Simulation summary

Compound & Symmetry & Case & Method & Remark & Result & observed \\
\hline
Ba$_{3}$O$_{9}$Sc$_{4}$ & R$\bar{3}$m & - & TASK & - & electron band mass 0.91 m_e & - \\
HfZr3P2 & I4mm & - & MACE-MPA-0 (machine-learned potential) & - & lowest zone-center optical phonon frequency (negative if imaginary) 96.53 cm⁻¹ & - \\
TaRu2Si & P4/mmm & - & PBEsol+DMFT & - & largest long-lived d-shell local moment in the paramagnetic state 0.000 Bohr magnetons; maximum instantaneous local moment of a d shell 1.452 Bohr magnetons; mass enhancement factor 1.065 & - \\
AlAsGa$_{3}$P$_{3}$ & Cm & - & PET-OMAD-S (machine-learned potential) & - & formation energy from the elements -0.42 eV/atom & - \\
SSeW & R3m & under 2 GPa & r2SCAN+D3(BJ) & - & lattice parameter along the a axis 3.218 Å; cell length c 18.50 Å; calculated density 8.852 g/cm³; mean nearest-neighbour distance 2.443 Å; minimum first-shell distance around Se 2.519 Å; maximum first-shell bond length around selenium 2.519 Å & - \\
GaInP$_{4}$Sb$_{2}$ & Amm2 & - & optPBE-vdW & - & mean density of states in a window of roughly ±0.4 eV centred on E$_{F}$ 0.290 states/eV per atom & - \\
Al$_{2}$B$_{2}$P$_{3}$Sb & R3m & - & DFT-LDA & - & harmonic average of the effective mass of holes over crystal directions 0.317 m_e & - \\
AgSScSe & Cm & - & GGA-PBEsol & - & lowest zone-center optical phonon frequency (negative if imaginary) 60.77 cm⁻¹ & - \\
β-cristobalite-type germanium oxide & I$\bar{4}$2d & (001)-plane biaxial strain: +1% & r2SCAN meta-GGA & - & computed band-gap energy 4.44 eV & unstrained GeO2 (rutile, P42/mnm): optical gap = 5.35 eV (direct-allowed transition) \\
Al$_{3}$InP$_{2}$Sb$_{2}$ & P3m1 & - & MS2 & - & electron band mass 0.15 m_e & - \\
BeCd$_{4}$S$_{5}$ & I$\bar{4}$m2 & - & GGA-PBEsol & without LO-TO splitting & highest optical phonon frequency at Γ 501 cm⁻¹ & - \\
Ge$_{2}$NbSb$_{2}$Zr & P4mm & (001)-plane biaxial strain: -3% & HSE06 hybrid DFT & - & mean density of states in a window of roughly ±0.2 eV centred on E$_{F}$ 0.197 states/eV per atom; strain energy 30.28 meV atom⁻¹; mean in-plane stress σ$_{∥}$ (positive = tensile) -8.507 GPa & - \\
CdBe2S2Se & Imm2 & -0.8% uniaxial strain along [100] & HSE06 hybrid DFT & - & computed band-gap energy 2.55 eV & - \\
manganese gallium nitride & Pm$\bar{3}$m & - & GGA-PBEsol & doubtful: the cells may be in different spin or electronic states, so their differences needn't come from the stated change; without LO-TO splitting & highest optical phonon frequency at Γ 600 cm⁻¹ & - \\
Hf$_{3}$Ir$_{6}$LiMg$_{2}$ & Immm & - & PET-OMat-S (machine-learned potential) & - & formation energy from the elements -0.78 eV/atom & - \\
Al$_{6}$AsBN$_{6}$ & R3m & - & r2SCAN+SOC & doubtful: it includes the strain energy of another functional's geometry & formation energy from the elements -1.11 eV/atom & - \\